Simulation summary

We ran r²SCAN+rVV10 on a surface Mo atom (bonded to 10 Mo, and to O of the adsorbate; 0.1 Å above the adsorbate-free surface's top heavy atom; one of 2 alike) beside intact adsorbed CoCp(CO)2 on clean Mo(110) (adsorbate coverage of 0.89 per nm²) and found that its length of the shortest molybdenum–molybdenum bond is 2.65 Å, its maximum Mo–Mo bond length is 3.24 Å and its d(Mo–O_ads) is 2.29 Å.